When the (44-81) twin boundary of WC-structured TaN is calculated with r2SCAN (remark: not checked against measurements), the Griffith work of fracture of the perfect crystal on the boundary planes is 6.81 J/m2.